Calculated properties

Task: estimate the optB88-vdW//rev-vdW-DF2 result for Hf(NH₂)Cl₄* + H* → Hf(NH₂)Cl₃* + HCl* on HfN(100) (Hf/N termination) (remark: the same calculation in rev-vdW-DF2 missed its lab check; the program warned about an electronic state; close to its periodic image, so may depend on the cell's size; freeing the products takes more than this barrier; only an estimate, as no saddle converged; a reactant or product has no intact minimum).
Answer: activation barrier from reactants adsorbed at infinite separation 2.18 eV

Q: What does scalar-relativistic r2SCAN give for a neutral Ni atom interacting with a neutral Br atom in vacuum (lowest state found, φ defined by V(r) = (Z_1Z_2e²/4πε_0r)φ(r)) (remark: not checked against measurements)?
A: The screening function χ at an internuclear separation of 2 Å is -0.000458.

Q: What does PBEsol on HSE06 geometries give for the point defect Agᵢ in alpha-quartz silicon(IV) oxide (charge +2, spin 1/2, about C2 symmetry, nucleus: O with 2 Si at 1.57 to 1.63 Å, 4.16 Å from the atom with the most spin, mean of 2 alike)?
A: The ¹⁷O isotropic hyperfine coupling constant is -0.61 MHz, the ¹⁷O dipolar hyperfine coupling T (A∥ = a_iso + 2T) is -3.04 MHz, the quadrupolar coupling constant χ of oxygen-17 is -4.97 MHz and the spin density integrated over the atom's Voronoi cell is 0.018 electrons.

Q: What does r2SCAN+rVV10 give for the reaction HCl(g) → Cl(surface) + 1/2 H2(g) on Si(111)-Cl surface with 10.4 nm⁻² of additional adsorbed Cl on top of one Cl per top Si atom (1.15 nm² surface cell) (remark: this method missed its lab check on metals; a rebuilt layer, which a real surface needn't reach)?
A: The mean reaction energy between zero coverage and this coverage is -0.53 eV.

Q: What does PBEsol give for Si substituting for Ti at the coincidence interface of C54 TiSi2(001) with Ta-terminated WC-type TaN(0001) (one antisite per 1.38 nm² of interface, 7:19 surface-cell match, rotation angle 4.2°, TaN under -1.2% and -1.8% in-plane strain, a shortest, c longest) (remark: the same calculation in r2SCAN missed its lab check; an idealized interface, with no sites tried inside the TaN; the conductor would break within itself first)?
A: The negative of the Rice–Wang embrittling potency for an antisite atom on the TaN fracture surface is -0.40 eV.

Q: What does r2SCAN on HSE06 geometries give for the V(O)-Hᵢ complex in monoclinic zirconium(IV) oxide (P2₁/c) (charge -2, spin 1/2, on the O site with 4 Zr at a mean 2.21 Å, about C1 symmetry, nucleus: O with 4 Zr at 2.10 to 2.31 Å and 1 H at 2.27 Å, 4.05 Å from the atom with the most spin) (remark: in a test radical the isotropic part was over 25% off the all-electron value)?
A: The ¹⁷O isotropic hyperfine coupling constant is -4.50 MHz and the ¹⁷O dipolar hyperfine coupling T (A∥ = a_iso + 2T) is -2.43 MHz.

Q: What does HSE06 ΔSCF on r2SCAN+rVV10 geometries give for a Si atom (in SiH3; bonded to 3 H, and to O of the surface) of the adsorbed product of the step O-H* + SiH3(NiPr2) → O-SiH3* + HNiPr2 on Ge(100)-(2×1) with every dimer capped by one OH and one H, the OH groups aligned on one side of the row (at a coverage of 0.78/nm²) (remark: not checked against measurements; the product may have lower forms)?
A: The Si 2p3/2 photoelectron binding-energy shift ΔEb, taking Si bonded to 3 H and N in gaseous SiH₃(NiPr₂) as zero is -0.74 eV.

Task: estimate the ωB97M-V//ωB97X-D3(BJ) result for the gas-phase reaction In(NH₂)₂⁻ → In(NH₂) + NH₂⁻ (remark: not checked against measurements).
Answer: dissociation energy D_0 2.34 eV

Q: What does B3LYP-D4/C-PCM give for the second intermediate along the reaction coordinate for Si–O cleavage by NH₂O⁻ in water (SiO₂ modeled as a Si(OSiH₃)F₂-OSiH₃ cluster) (3 further explicit waters, etchant at 1 mol/L, associative path; at this point: adduct)?
A: The Si(central)–O(leaving) bond length is 1.752 Å.

Task: estimate the r2SCAN+rVV10 result for free-standing HfO₂(111) (rhombohedral R3 parent phase, thickness of 8 cation layers) (indexed with a = 5.1 Å, b = 5.1 Å, c = 5.1 Å, no adsorbates, positive and negative faces defined by the polarization of the unrelaxed slab) (remark: not checked against measurements; the film left that phase as it relaxed, and what it became depends on the search).
Answer: eff. coordination no., cation layer 1 from the positive-polarization side 5.8, eff. coordination no., cation layer 2 from the positive-polarization side 6.7, eff. coordination no., cation layer 3 from the positive-polarization side 6.6, eff. coordination no., cation layer 4 from the positive-polarization side 6.6, eff. coordination no., cation layer 5 from the positive-polarization side 6.6 and eff. coordination no., cation layer 6 from the positive-polarization side 6.6

Task: estimate the optB88-vdW//rev-vdW-DF2 result for the elementary step Ta(NH₃)I₅* → Ta(NH₂)I₅* + H* on the N-terminated (10-11) surface of ε-phase TaN (remark: the same calculation in rev-vdW-DF2 missed its lab check; further bonds break past the saddle).
Answer: activation barrier relative to the adsorbed reactant 0.29 eV

Task: estimate the r2SCAN with semicore states result for an O atom (bonded to 2 Ga and 1 Zn at 1.84 to 2.01 Å) in amorphous gallium zinc oxide with an atomic Ga:Zn ratio of 2:1 (defect-free quenched configuration #2) (remark: such values missed their lab check; a learned potential made the glass).
Answer: electric quadrupole coupling constant C_Q of the O-17 nucleus 5.41 MHz

Task: estimate the r2SCAN+rVV10 result for single hafnium adatom on suspended monolayer HfS₂ (1T polytype) without defects (transition state for permeation through the layer).
Answer: atom-to-midplane distance of the sheet 0.63 Å, net atomic charge of Hf from Bader analysis 1.76 e, minimum Hf–S separation 2.45 Å, shortest Hf-Hf separation 2.74 Å and deformation energy of the sheet 5.54 eV

Q: What does harmonic transition-state theory on r2SCAN+rVV10//rev-vdW-DF2 give for bond cleavage in C₂H₂* yielding CHC* and H* on the Mo/N-terminated (001) facet of β-phase Mo₂N (remark: the same calculation in rev-vdW-DF2 missed its lab check on barriers)?
A: The log10 of the forward rate constant in s⁻¹ at 200 °C is 10.4, the log10 of the forward rate constant in s⁻¹ at 300 °C is 10.8, the log10 of the forward rate constant in s⁻¹ at 400 °C is 11.2, the log10 of the reverse rate constant in s⁻¹ at 300 °C, per site at unit coverages is 8.5 and the log10 of the reaction probability per incident gas molecule at 300 °C is 0.0.

Q: What does r²SCAN give for the Be(Al)-V(Al) complex in aluminium nitride (total magnetic moment 1 μB for q = -1 and 0 μB for q = -2) (remark: the spin is unsure; may be a broken-symmetry spin state; the pair isn't bound at some charges; such values missed their lab check)?
A: The full width at half maximum of the emission band at 0 K for electron capture at charge -1 is 0.45 eV and the photoluminescence linewidth at 0 K for recombination of a valence-band hole with the defect in charge state -2 is 0.48 eV.

Task: estimate the rev-vdW-DF2 result for BF3 adsorbed on Rh(211) (remark: this method missed its lab check on binding energies).
Answer: free energy of adsorption with harmonic vibrational contributions at 200 °C and 10 Pa 0.79 eV, free energy of adsorption with harmonic vibrational contributions at 300 °C and 10 Pa 0.99 eV and free energy of adsorption with harmonic vibrational contributions at 400 °C and 10 Pa 1.19 eV

Q: What does ωB97M-V/SMD//B3LYP-D4 give for the fourth intermediate in the aqueous cleavage of the Si-N bond of Si(NH2)2F-N(SiH3)2 (a cluster model of silicon nitride) by water (helped by H3PO4) (3 further explicit waters, etchant at 1 mol/L, associative path; at this point: adduct)?
A: The Si(central)–N(leaving) Wiberg index is 0.63, the net atomic charge of the silicon centre from intrinsic atomic orbitals is 1.79 e and the charge of the departing N atom in the intrinsic atomic orbital basis is -1.33 e.

Task: estimate the scalar-relativistic CCSD(T) result for a neutral Kr atom interacting with a neutral In atom in vacuum (lowest-energy electronic solution found, head-on encounter, energy as ECM) (remark: not checked against measurements).
Answer: closest-approach distance at 1 eV 2.532 Å, closest-approach distance at 3 eV 2.194 Å, closest-approach distance at 10 eV 1.829 Å, closest-approach distance at 30 eV 1.511 Å, closest-approach distance at 100 eV 1.182 Å and closest-approach distance at 300 eV 0.924 Å

Q: What does r2SCAN+rVV10//rev-vdW-DF2 give for the reaction Mo((CH3)3CN)2(N(CH3)2)2* → Mo(CH3C(CH2)(CH3)N)((CH3)3CN)(N(CH3)2)2* + H* on Mo(110) precovered with 9.1 NH per nm² (surface cell area 1.75 nm²) (remark: the same calculation in rev-vdW-DF2 missed its lab check on clean surfaces' barriers; the layer rearranges into a higher form than its reference, and a lower one may exist; getting through the layer probably has a higher barrier)?
A: The TS energy vs. gas-phase reactant is -1.24 eV.

Q: What does HISS give for the point defect C(O) in β-gallium sesquioxide (C2/m) (at the O site with 3 Ga neighbors (average distance 1.91 Å), spin moment 1 μB in the +3 charge state and 0 μB in the +2 charge state, with the +3 charge state in a metastable structure) (remark: it has rearranged away from the named sites; one charge is never the lowest (negative U); the host also self-traps holes; such values missed their lab check)?
A: The vertical PL energy, valence band hole captured by the defect at q = +2 is 0.80 eV and the vertical photoionization energy for hole emission from charge state +3 is 3.92 eV.

Task: estimate the r2SCAN-D4//PBE0-D3(BJ) result for the gas-phase reaction Zr(vinyl)4 → ZrH(vinyl)3 + C2H2 (remark: not checked against measurements).
Answer: reaction enthalpy ΔHr at T = 298 K 186.3 kJ/mol

Task: estimate the r2SCAN ΔSCF on r2SCAN+rVV10 geometries result for a C atom (bonded to 3 H and Al, and to Al of the surface; one of 2 alike) of intact adsorbed AlMe2Cl on Al₂O₃(0001) (α phase, clean surface) (at a coverage of 0.73/nm²) (remark: its lab check passed, but had no case like this).
Answer: C 1s XPS binding energy referred to the vacuum level of the surface before adsorption and calibrated to a single measured peak 289.52 eV

Q: What does HSE06 give for in-plane F_S + V_S pair in a suspended 2H-MoS₂ monolayer (remark: such sites, shapes and spins missed their lab check)?
A: The nearest-neighbor distance of the F atom (to Mo) in the -1 charge state is 2.18 Å and the F Bader charge, charge state -1 is -0.73 e.

Q: What does CCSD(T) with measured sublimation enthalpies and rev-vdW-DF2's formation energy of the solid give for the reaction MoBr₄(g) + 4 SiH₃N(CH₃)₂(g) → MoSi₂(s) + 4 CH₃NCH₂(g) + 2 SiBr₂(g) + 8 H₂(g)?
A: The ΔrH(298 K) is 3.29 eV.

Task: estimate the rev-vdW-DF2 on r2SCAN+rVV10 geometries result for one Bi atom on free-standing monolayer 1T-HfSe2 with two Se vacancies, one in each face and as close as they can be (remark: the same calculation in r2SCAN+rVV10 missed its lab check; may not be converged; the empty opening is metastable).
Answer: binding energy at the global-minimum site with respect to the free atom, positive if bound 3.73 eV, penetration transition-state energy vs. free atom -2.33 eV, ΔE_min (ref. adatom on pristine sheet) -3.18 eV and relative energy of the pass-through transition state (zero: adatom on pristine sheet) -1.78 eV

Task: estimate the LDA result for AlN (wurtzite), Ca content 16.7% and Si content 16.7% of cation sites ((0001) film, 0% biaxial strain, one Al₃₂Ca₈Si₈N₄₈ SQS, single-domain) (remark: the same calculation in r2SCAN+rVV10 missed its lab check).
Answer: substrate-clamped piezoelectric constant d33,f in the out-of-plane direction 4.54 pm/V

Q: What does RPBE//rev-vdW-DF2 give for Cl* + Si₂H₆* → HCl* + SiH₃SiH₂* on Si-terminated NbSi₂(10-12)?
A: The activation barrier from reactants adsorbed at infinite separation is 1.37 eV.

Q: What does harmonic transition-state theory on RPBE//rev-vdW-DF2 give for the decomposition of adsorbed SiClN(C(CH₃)(NCH(CH₃)₂))(CH(CH₃)₂) to adsorbed N,N'-diisopropylacetamidinate and adsorbed SiCl on the Ni termination of δ-Ni₂Si(100) (indexed with b < a < c) (iPr-amd: N,N'-diisopropylacetamidinate)?
A: The log10 of the forward rate constant in s⁻¹ at 200 °C is 4.0, the log10 of the forward rate constant in s⁻¹ at 300 °C is 5.5, the log10 of the forward rate constant in s⁻¹ at 400 °C is 6.5 and the log10 of the reverse rate constant in s⁻¹ at 300 °C, per site at unit coverages is 4.4.

Task: estimate the rev-vdW-DF2 result for the reaction CH3N* → CH3* + N* on Ir(111) (remark: this method missed its lab check).
Answer: activation barrier relative to the adsorbed reactant 1.76 eV

Q: What does CCSD(T)//ωB97X-D3(BJ) give for the dipolar dissociation (DD) channel e⁻ + ZnHCl → H⁻ + [ZnCl]⁺ + e⁻ (gas phase) (remark: not checked against measurements)?
A: The minimum energy thermochemically required for the reaction at 0 K is 11.58 eV.

Task: estimate the HSE06+rVV10 on r2SCAN+rVV10 geometries result for lone iron adatom on suspended monolayer graphene with a subnanometre pore of one missing C6 ring, its 6 rim atoms replaced by oxygen (remark: the same calculation in r2SCAN+rVV10 missed its lab check).
Answer: binding energy at the global-minimum site with respect to the free atom, positive if bound 0.91 eV and ΔE_min (ref. adatom on pristine sheet) -0.77 eV

Q: What does ωB97M-V//ωB97X-D3(BJ) give for the gas-phase dissociative ionization e⁻ + SiMe3(OEt) → SiMe2(OEt) + CH3⁺ + 2 e⁻ (remark: not checked against measurements)?
A: The minimum energy thermochemically required for the reaction at 0 K is 13.80 eV.